Calculated properties

SrTe8Zr4 (space group C2/m, No. 12) by GGA-PBEsol => density 5.66 g/cm³, energy above competing phases 44 meV/atom, states at Fermi level 0.46 per eV per atom